Calculated properties

We ran r2SCAN on OsCs3O5 in Cmcm, no. 63 and found that its electron mass parallel to the a-axis is 3.5 m₀, its electron m* (∥ c) is 3.6 m₀ and its me*[010] is 4.2 m₀.
We ran r2SCAN+rVV10 on PaTlKCl6 in P-31c, no. 163 and found that its volume per atom is 34.0 Å³/atom.
We ran r2SCAN+U on Mn4Nd8Ba5O21 in I4/m, no. 87 and found that its Vzz at the Mn nucleus is 3.69 ×10²¹ V/m², its ηQ(Mn) is 0.11, its modulus of the manganese nuclear quadrupole coupling e²Qq/h is 29.4 MHz and its highest zero-field quadrupole resonance frequency of the Mn nuclei is 8.81 MHz.
When CaPtAuGe2 in P4/nmm is calculated with r2SCAN, the interband contribution to ε2 at 0.5 eV is 46, the interband contribution to ε2 at 0.75 eV is 42, the interband contribution to ε2 at 1 eV is 24, the interband contribution to ε2 at 1.25 eV is 19, the interband contribution to ε2 at 1.5 eV is 17 and the interband contribution to ε2 at 2 eV is 14.